Formula & Symmetry & Case & Method & Remark & Result \\
\hline
InAl$_{5}$N$_{3}$P$_{3}$ & #156 & neutral P monovacancy (VP) (next to 1 Al and 3 In), 48-atom cell, from the pure elements & DFT-HSE06 & doubtful: it includes the strain energy of another functional's geometry & ΔE$_{f}$ -0.71 eV \\
potassium permanganate & - & (001) surface slab, about 11 Å thick, with S for the outermost O & PBEsol+U & - & CBM depth below vacuum 5.27 eV \\
Bi$_{2}$Se$_{2}$Te & #160 & two-dimensional structure, 2 layers & TASK & doubtful & VBM depth below vacuum 4.97 eV \\
Sc5Zn4Al & P4/mmm & (101) surface, 13.0 Å film & DFT-r2SCAN & - & average distance from each atom to its closest neighbor 2.836 Å; slab thickness between the outermost nuclei 12.26 Å; shortest interatomic distance 2.756 Å \\
Ta3NbCo8Al4 & Pm-3m & - & LAK & doubtful: it includes the strain energy of another functional's geometry & E$_{f}$ -0.41 eV per atom \\
ScGeTe3 & - & sheet & r2SCAN+SOC & - & work function 5.41 eV \\
(11$\bar{2}$0) HgZnSeTe surface & #156 & 8.6 Å film & HISS & - & computed band-gap energy 2.06 eV \\
(110) Mg$_{3}$Au$_{2}$In surface & #26 & 11.9 Å film & DFT-HSE06 & - & computed band-gap energy 0.00 eV \\
FePd$_{2}$S$_{2}$ & #72 & - & PET-OMat-S (machine-learned potential) & - & E$_{f}$ -0.31 eV per atom \\
(11$\bar{2}$0) KRhF$_{6}$ surface & #166 & 11.3 Å film & BLYP & doubtful: it includes the strain energy of another functional's geometry & surface energy per unit area 0.09 J m⁻² \\
FeIr$_{6}$Pt & #123 & neutral Ir monovacancy (VIr) (next to 2 Fe, 8 Ir and 2 Pt), 32-atom cell & DFT-PBEsol & doubtful & M$_{tot}$ per cell 7.537 μB \\
SnAu$_{2}$SbBi$_{2}$ & #8 & - & DFT-PBEsol & - & bulk modulus B$_{0}$ 72 GPa \\
Sn$_{2}$PtS$_{2}$Se$_{4}$ & #156 & neutral Se monovacancy (VSe) (site 2 of 4), 36-atom cell & r2SCAN+rVV10 & - & mean outward relaxation of the nearest neighbours around the defect 0.001 Å; maximum change in position of a host atom 0.587 Å \\
Y$_{8}$AuGe$_{5}$ & #82 & neutral Y monovacancy (VY) (next to 3 Ge), 28-atom cell & DFT-r2SCAN & - & average DOS within approximately ±0.4 eV of the Fermi level 0.486 states/eV per atom \\
Ta8Rh & I4/mmm & - & DFT (LDA) & - & computed band-gap energy 0.00 eV \\
Mg$_{2}$YSnN & #123 & neutral interstitial Mg (Mg$_{i}$), 30-atom cell, from the pure elements & mBEEF & doubtful: it includes the strain energy of another functional's geometry & ΔE$_{f}$ 3.21 eV \\